2H-CuInO2 in P63/mmc, -3.6% biaxial strain in the (0001) plane, other dimensions held by GGA-PBEsol → E_strain 33.08 meV per atom, mean in-plane stress (negative in compression) -10.94 GPa
ordered GaP0.5As0.5 in Pmn21, +2.4% strain along [010], no Poisson relaxation by GFN1-xTB (tight binding) → E_strain 4.448 meV per atom, applied uniaxial stress (σ > 0 for tension) 2.518 GPa
MnPd2 in Pnma, -1% biaxial strain in the (001) plane by MACE-MPA-0 (machine-learned potential) → E_strain 2.284 meV per atom, mean in-plane stress (negative in compression) -2.418 GPa
CaIn2Si2 in P4mm, +1.5% [001] uniaxial strain by PBE+D3(BJ) → E_strain 1.030 meV per atom, applied uniaxial stress (σ > 0 for tension) 0.803 GPa
CsTlBrF2 in Imm2, +1% [001] uniaxial strain by GGA-PBE → E_strain 0.147 meV per atom, applied uniaxial stress (σ > 0 for tension) 0.175 GPa
ordered Sn0.5Si0.5O2 in Pmn21, (001) plane strained biaxially by +1% by rigid-ion Morse (force field) → E_strain 2.479 meV per atom, mean in-plane stress (negative in compression) 3.871 GPa
Si2CGe in Pmn21, +1.5% biaxial strain in the (001) plane by PET-MAD-S 1.6 (machine-learned potential) → E_strain 4.219 meV per atom, mean in-plane stress (negative in compression) 2.993 GPa
Ga3AlP4 in R3m, +6.75% shear strain between [1-100] and [11-20] by PET-OMat-S (machine-learned potential) → E_strain 15.42 meV per atom, shearing stress 3.538 GPa
FePdNiPt in P4/mmm, -2.4% biaxial strain in the (001) plane by EAM (force field) → E_strain 7.925 meV per atom, mean in-plane stress (negative in compression) -4.293 GPa
B20 cobalt monosilicide in P213, [001], [110] shear strain component = +4.5% by MACE-MPA-0+D3(BJ) (machine-learned potential) → E_strain 9.744 meV per atom, shearing stress 6.580 GPa
W8CoNiSi2 in P422, -4.5% equibiaxial strain in (001), other strain components zero by MACE-MPA-0 (machine-learned potential) → E_strain 168.0 meV per atom, mean in-plane stress (negative in compression) -49.93 GPa
ordered Sc0.25In0.375Al0.375N in Cmm2, [100], [001] shear strain component = +0.75% by LDA → E_strain 0.191 meV per atom, shearing stress 0.632 GPa
In3Al3AsSb5 in Pmm2, +2% biaxial strain in the (001) plane, other dimensions held by r²SCAN → E_strain 8.606 meV per atom, mean in-plane stress (negative in compression) 2.134 GPa
SiGe in R-3m, +1.5% biaxial strain in the (0001) plane, other dimensions held by optB88-vdW → E_strain 5.573 meV per atom, mean in-plane stress (negative in compression) 2.595 GPa
ordered Ba0.5Ca0.5TiO3 in Fm-3m, (110) plane strained biaxially by +3% by GGA-PBEsol → E_strain 23.40 meV per atom, mean in-plane stress (negative in compression) 9.965 GPa
InAuS3 in Cc, +1.5% equibiaxial strain in (001), other strain components zero by GGA-PBEsol → E_strain 1.251 meV per atom, mean in-plane stress (negative in compression) 0.802 GPa
WMoSe4, sheet, +1.2% biaxial strain in its plane by SevenNet-0 (machine-learned potential) → E_strain 3.766 meV per atom, avg. in-plane σ2D (tension > 0) 1.542 N/m
hcp Mg in P63/mmc, -2.4% biaxial strain in the (11-20) plane, other dimensions held by GGA-PBEsol → E_strain 8.126 meV per atom, mean in-plane stress (negative in compression) -2.514 GPa
ZrSi2 in Cmcm, +1% biaxial strain in the (001) plane, other dimensions held by SevenNet-l3i5 (machine-learned potential) → E_strain 2.781 meV per atom, mean in-plane stress (negative in compression) 2.584 GPa
Hg2Zn6S7Se in P3m1, +1% biaxial strain in the (11-20) plane by SevenNet-0 (machine-learned potential) → E_strain 1.390 meV per atom, mean in-plane stress (negative in compression) 0.996 GPa
ScInO3 in R32, (0001) plane strained biaxially by -1.5% by GGA-PBE → E_strain 5.790 meV per atom, mean in-plane stress (negative in compression) -4.841 GPa
ordered In0.5Ga0.5Se, free-standing 2D crystal, +4.8% equibiaxial in-plane strain by GGA-PBE → E_strain 31.06 meV per atom, avg. in-plane σ2D (tension > 0) 2.768 N/m
elpasolite CLYC in Fm-3m, (110) plane strained biaxially by -1% by GGA-PBE → E_strain 0.827 meV per atom, mean in-plane stress (negative in compression) -0.388 GPa
ordered In0.75Ga0.25N in P3m1, (0001) plane strained biaxially by +0.5% by GGA-PBEsol → E_strain 0.517 meV per atom, mean in-plane stress (negative in compression) 1.299 GPa